Q: What does PBEsol on rescaled r²SCAN geometries give for the bound F–vacancy pair, with the vacancy on the C site, in cubic hafnium monocarbide [Fm-3m] (F in 6-fold Hf coordination) (remark: not checked against measurements)?
A: The binding energy of interstitial F to the vacancy (positive if they attract, without zero-point energy) is 4.53 eV and the binding energy of interstitial F to the vacancy (positive if they attract, with zero-point energy from r2SCAN) is 4.54 eV.